First-principles data

amorphous HfO2 with 6.7 OH per nm², Si atom (in a molecule with no bond to the surface; bonded to N and 3 C; one of 2 alike) of intact adsorbed SiMe3(NHSiMe3), coverage 0.84 per nm² by r²SCAN ΔSCF on r²SCAN+rVV10 geometries (remark: its lab check passed, but had no case like this; one small patch, and a learned potential made the glass) -> Si 2p3/2 core-level binding energy (CLBE, from the surface's pre-adsorption vacuum level, aligned to one measured peak) 105.47 eV
Ir_i in amorphous Na₂Si₂O₅, total charge -1, EF halfway between the band edges, sample mean over cells with the metal at each cell's lowest-energy site by PBEsol on r²SCAN geometries (remark: not checked against measurements; a learned potential made the glass) -> formation energy in the Ir-rich limit (bulk Ir reference) 4.89 eV, E_sol (ref. free Ir atom) -3.48 eV
interstitial H in the subsurface of Al-terminated NiAl(100), 1.5 hydrogen atoms per nm², in the most stable of the sites lying 2.15 to 4.3 Å under the surface by RPBE on rescaled rev-vdW-DF2 geometries (remark: the same calculation in rev-vdW-DF2 missed its lab check on pure metals) -> energy relative to the H adatom 1.33 eV
tetragonal strontium titanate (space group I4/mcm), F_O-Al_Ti, charge +1, spin 1/2, on the O site with 4 Sr and 2 Ti at a mean 2.49 Å, about C1 symmetry, nucleus: Ti with 6 O at 1.85 to 2.18 Å, 2.18 Å from the atom with the most spin by HSE06 (remark: some of the distortion may be the host's own) -> ⁴⁷Ti isotropic hyperfine coupling constant 1.01 MHz, axial component of the ⁴⁷Ti hyperfine tensor, (A∥ − a_iso)/2 -0.26 MHz, e²qQ/h of ⁴⁷Ti 21.7 MHz, EFG asymmetry parameter η 0.43, spin density integrated over the atom's Voronoi cell -0.009 electrons, d-orbital spin population in the atom's PAW sphere -0.009 electrons
corundum (alumina), Wᵢ, net magnetization 0 μB (q = 0), 1 μB (q = -1) by DD-r²SCAN (remark: one charge is never the lowest (negative U)) -> acceptor ionization energy (0/1−) 8.52 eV, (0/1−) acceptor level below the conduction band 1.63 eV
Ti/o-HfO₂/Ti stack in short circuit ((001)-oriented Pca2_1 film, (0001)-oriented metal), single-domain film of 8 cation planes, atomically sharp contacts to hcp titanium strained to match it, polarization with respect to the cubic fluorite phase by PBEsol with a finer k-mesh on r²SCAN+rVV10 geometries (remark: the same calculation in r2SCAN+rVV10 missed its lab check; includes any change in the interface's bonding) -> Φn(P away from electrode) − Φn(P toward electrode) 0.23 eV
heavily Mn-doped 4H-SiC (P6_3mc) with 6.25% substitution on the C sublattice (3.0×10²¹ cm⁻³), ordered neutral dopant array, h-type site with 4 silicon neighbours, undoped r2SCAN cell, mirror (m) site symmetry, no spin-orbit coupling by TASK on r²SCAN geometries (remark: not checked against measurements; another form is close in energy, and other methods may prefer it) -> average majority-spin Mn d-level energy in the conduction band above the valence-band edge 3.96 eV, bottom of the majority-spin manganese d band within the conduction band above the valence-band edge 2.72 eV, E_top(majority-spin Mn d, CB) − E_VBM 5.91 eV, occupation of the Mn d level in the conduction band in the majority-spin channel 0.0 %, Mn weight of the majority-spin Mn d level in the conduction band 39 %
polar orthorhombic (Pca21) HfO2 with Gd on 6.25% of the cation sites and compensating vacancies on 1.56% of the O sites, (001) film at +3% biaxial strain, one quasi-random Hf30Gd2O63 cell, lowest unconstrained path found for polarization reversal in 32 formula units by HSE06 on r²SCAN+rVV10 geometries (remark: 4f levels left out) -> calculated bandgap energy (at the transition state) 4.96 eV
silicon (100)-(2×1) surface with one OH group and one hydrogen atom per dimer and the groups lined up on one side of the row, band of the Si-H stretch of SiH bonded to three Si (2 modes per cell) at the reacting site after the step O-H* + O-MoO2Cl* → (O)2MoO2* + HCl (earlier: MoO2Cl2 binds at O-H and loses Cl as HCl), 1.2 nm² surface cell by r²SCAN+rVV10 (remark: not checked against measurements; the product may have lower forms) -> integrated IR absorption intensity per cell, polarised along the surface normal 23 km/mol
MgO (magnesium oxide), Ni_Mg, net magnetization 0 μB (q = +2), 1 μB (q = +1) by HSE06 -> (2+/1+) double donor level above the valence band 0.59 eV, (2+/1+) double donor level below the conduction band 5.95 eV
amorphous InGaZnO4 with 6.9 OH per nm², surface O atom (bonded to Zn and Ga, and to Ta of the adsorbate; 0.6 Å below the adsorbate-free surface's top heavy atom) beside the adsorbed product of the step O-H* + Ta(NtBu)(NEt2)3 → O-Ta(NtBu)(NEt2)2* + HNEt2, coverage 0.86 per nm² by HSE06 ΔSCF on r²SCAN+rVV10 geometries (remark: its lab check passed, but had no case like this; one small patch, and a learned potential made the glass; the surface is metastable, as it has a lower form; the product may have lower forms) -> O 1s core-level binding energy (CLBE, from the surface's pre-adsorption vacuum level, aligned to one measured peak) 534.53 eV, oxygen 1s core-electron binding energy shift (ΔCEBE) from the same level in the substrate -0.01 eV
initially bare ZrN(100) in which 2.4 N per nm² have been substituted by O, removal of one surface atom as NO(g), 0.84 nm² supercell by RPBE//r²SCAN+rVV10 (remark: not checked against measurements; an upper bound) -> lowest removal energy found among the sites, with any ligands supplied by the surface 8.82 eV